Simulation summary

* α-cristobalite SiO2(101) with 4.9 single silanols per nm², band of the umbrella of CH3 bonded to C (one mode per cell) at the reacting site after the step O-H* + Si(nPr)Cl3 → O-Si(nPr)Cl2* + HCl, 1.6 nm² cell: PBEsol (remark: not checked against measurements; the product may have lower forms; rough, from few k-points) integrated IR absorption intensity per cell, summed over both in-plane polarisations 1.5 km/mol
* Si(100)-(2×1), with one OH and one H on each dimer, and every OH on the same side of the row, band of the antisymmetric deformation of CH3 bonded to N (mixed with the antisymmetric deformation of CH3 bonded to C; the lower in wavenumber of 2 such; 3 modes per cell) at the reacting site after the step O-H* + Hf(NEtMe)4 → O-Hf(NEtMe)3* + HNEtMe, 1.2 nm² cell: PBEsol (remark: not checked against measurements; the product may have lower forms; rough, from few k-points) integrated IR absorption intensity per cell, summed over both in-plane polarisations 25 km/mol